DFT results

Task: estimate the DFT (PBEsol) result for rhombohedral Ca₃GeN₃ (space group No. 148).
Answer: atomic volume 16 A^3/atom